DFT results

MEAM (force field) predicts that Nb$_5$Fe (No. 123) has a bulk modulus of 174 GPa.
r²SCAN gives MnN (No. 189) a magnetic moment of 1.35 μB/atom.
optB86b-vdW gives In$_2$GaAl$_2$As$_5$ (No. 119) a calculated smallest direct gap of 0.460 eV.
GGA-PBEsol gives TaCuIrAl (No. 47) a formation energy of -0.28 eV/atom.
GGA-PBEsol predicts that LaCuGa$_2$Al (No. 119) has a resistivity times mean free path, ρλ (in the basal plane) of 18.50 10⁻¹⁶ Ω m², a resistivity times mean free path, ρλ (along c) of 25.12 10⁻¹⁶ Ω m², a Poisson's ratio (Hill average) of 0.259, a longitudinal speed of sound in a polycrystal of 4.929 km/s, a transverse speed of sound in a polycrystal of 2.810 km/s and an elastic Debye temperature of 350.6 K.
HSE predicts that BiAlO$_3$ (No. 99) (under an applied pressure of 10 GPa) has a change in volume of -11.95 %.
GGA-PBEsol gives FeTaO$_4$ (No. 22) a formation energy of -2.20 eV/atom.
HSE gives InBPAs (No. 25) (remark: doubtful) a calculated smallest direct gap of 0.601 eV.
optB86b-vdW gives LuAl (Pm-3m) (-0.8% uniaxial strain along [001]) a density of states within about 0.2 eV of the Fermi level of 0.410 states/eV per atom, a mean Fermi velocity of 6.367 10⁵ m/s, an energy relative to the unstrained cell of 0.091 meV/atom and a uniaxial stress, positive in tension of -0.268 GPa.
HISS gives NiCuTe (No. 129) (remark: without LO-TO splitting) a highest zone-center phonon of 214 cm-1.
PBEsol+DMFT gives MgTi$_2$O$_4$ (No. 63) a largest lasting moment of a d shell in the paramagnet of 0.213 μB, a largest instantaneous moment of a d shell of 1.341 μB and a mass enhancement of the quasiparticles of 1.435.
GFN1-xTB (tight binding) gives GeBi$_2$SeTe$_3$ (No. 160) a lowest optical phonon at the zone centre (negative if imaginary) of 36.93 cm⁻¹.